r2SCAN + a Boltzmann size-effect model run on V3B2 in P4/mbm, No. 127, single-crystalline, specularity parameter p = 0, average over crystal orientations (remark: not checked against measurements; its bulk resistivity comes from a calculation that missed its lab check) finished: ρ(295 K) of a square wire, w = h = 5 nm = 39.8 μΩ·cm, ρ(295 K) of a square wire, w = h = 10 nm = 24.9 μΩ·cm, ρ(295 K) of a square wire, w = h = 20 nm = 17.3 μΩ·cm, ρ(295 K) of a square wire, w = h = 50 nm = 12.8 μΩ·cm
r2SCAN + a Boltzmann size-effect model run on RhMg2 in I4/mmm, No. 139, (100) single crystal, in-plane transport perpendicular to [010], fully diffuse surface scattering (p = 0) (remark: not checked against measurements; its bulk resistivity comes from a calculation that missed its lab check) finished: ρ(295 K) of a square wire, w = h = 5 nm = 24.9 μΩ·cm, ρ(295 K) of a square wire, w = h = 10 nm = 14.6 μΩ·cm, ρ(295 K) of a square wire, w = h = 20 nm = 9.49 μΩ·cm
r2SCAN + a Boltzmann size-effect model run on Ni4LuB in P6/mmm, No. 191, (10-10)-oriented single crystal, current direction [-12-10], completely diffuse boundary scattering at the surfaces (remark: not checked against measurements; its bulk resistivity comes from a calculation that missed its lab check) finished: ρ(295 K) of a square wire, w = h = 5 nm = 61.0 μΩ·cm, ρ(295 K) of a square wire, w = h = 10 nm = 44.1 μΩ·cm, ρ(295 K) of a square wire, w = h = 20 nm = 35.2 μΩ·cm
r2SCAN + a Boltzmann size-effect model run on L12 Ir3Hf, (111)-oriented single crystal, current direction [10-1], completely diffuse boundary scattering at the surfaces (remark: not checked against measurements; its bulk resistivity comes from a calculation that missed its lab check) finished: ρ(295 K) of a square wire, w = h = 5 nm = 27.9 μΩ·cm, ρ(295 K) of a square wire, w = h = 10 nm = 19.3 μΩ·cm, ρ(295 K) of a square wire, w = h = 20 nm = 14.9 μΩ·cm
PBEsol + a Boltzmann size-effect model run on Ir3Mo in P63/mmc, No. 194, single-crystalline, specularity parameter p = 0, average over crystal orientations (remark: not checked against measurements; its bulk resistivity comes from a calculation that missed its lab check) finished: ρ(295 K) of a square wire, w = h = 5 nm = 32.2 μΩ·cm, ρ(295 K) of a square wire, w = h = 10 nm = 22.7 μΩ·cm, ρ(295 K) of a square wire, w = h = 20 nm = 17.9 μΩ·cm, ρ(295 K) of a square wire, w = h = 50 nm = 15.1 μΩ·cm
r2SCAN + a Boltzmann size-effect model run on TiAl2 in Cmmm, No. 65, upper face (100), I parallel to the (100) plane and ⊥ [001], single grain, diffuse surfaces (p = 0), lattice parameters with a less than b (remark: not checked against measurements; its bulk resistivity comes from a calculation that missed its lab check) finished: ρ(295 K) of a square wire, w = h = 5 nm = 68.2 μΩ·cm, ρ(295 K) of a square wire, w = h = 10 nm = 41.7 μΩ·cm, ρ(295 K) of a square wire, w = h = 20 nm = 28.5 μΩ·cm
r2SCAN + a Boltzmann size-effect model run on D022 Pd3Nb, (110)-oriented single crystal, current direction [1-11], completely diffuse boundary scattering at the surfaces (remark: not checked against measurements; its bulk resistivity comes from a calculation that missed its lab check) finished: ρ(295 K) of a square wire, w = h = 5 nm = 55.7 μΩ·cm, ρ(295 K) of a square wire, w = h = 10 nm = 36.3 μΩ·cm, ρ(295 K) of a square wire, w = h = 20 nm = 26.3 μΩ·cm
r2SCAN + a Boltzmann size-effect model run on Ni2ScSi2 in I4/mmm, No. 139, (100)-oriented single crystal, current direction [010], completely diffuse boundary scattering at the surfaces (remark: not checked against measurements; its bulk resistivity comes from a calculation that missed its lab check) finished: ρ(295 K) of a square wire, w = h = 5 nm = 47.6 μΩ·cm, ρ(295 K) of a square wire, w = h = 10 nm = 33.7 μΩ·cm, ρ(295 K) of a square wire, w = h = 20 nm = 26.9 μΩ·cm
r2SCAN + a Boltzmann size-effect model run on Cu5Ca in P6/mmm, No. 191, (10-10) single crystal, in-plane transport perpendicular to [0001], fully diffuse surface scattering (p = 0) (remark: not checked against measurements; its bulk resistivity comes from a calculation that missed its lab check) finished: ρ(295 K) of a square wire, w = h = 5 nm = 26.5 μΩ·cm, ρ(295 K) of a square wire, w = h = 10 nm = 17.0 μΩ·cm, ρ(295 K) of a square wire, w = h = 20 nm = 12.1 μΩ·cm
r2SCAN + a Boltzmann size-effect model run on AlAu in P21/m, No. 11, (110) single crystal, in-plane transport perpendicular to [001], fully diffuse surface scattering (p = 0) (remark: not checked against measurements; its bulk resistivity comes from a calculation that missed its lab check) finished: ρ(295 K) of a square wire, w = h = 5 nm = 56.7 μΩ·cm, ρ(295 K) of a square wire, w = h = 10 nm = 36.5 μΩ·cm, ρ(295 K) of a square wire, w = h = 20 nm = 26.5 μΩ·cm
r2SCAN + a Boltzmann size-effect model run on CsCl-type PdSc, (111)-oriented single crystal, current direction [10-1], completely diffuse boundary scattering at the surfaces (remark: not checked against measurements; its bulk resistivity comes from a calculation that missed its lab check) finished: ρ(295 K) of a square wire, w = h = 5 nm = 27.1 μΩ·cm, ρ(295 K) of a square wire, w = h = 10 nm = 18.4 μΩ·cm, ρ(295 K) of a square wire, w = h = 20 nm = 14.1 μΩ·cm
r2SCAN + a Boltzmann size-effect model run on LuGe2 in Cmcm, (101) top surface, current in that plane and perpendicular to [10-1], single crystal with fully diffuse surfaces (remark: not checked against measurements; its bulk resistivity comes from a calculation that missed its lab check) finished: ρ(295 K) of a square wire, w = h = 5 nm = 100 μΩ·cm, ρ(295 K) of a square wire, w = h = 10 nm = 72.2 μΩ·cm, ρ(295 K) of a square wire, w = h = 20 nm = 58.5 μΩ·cm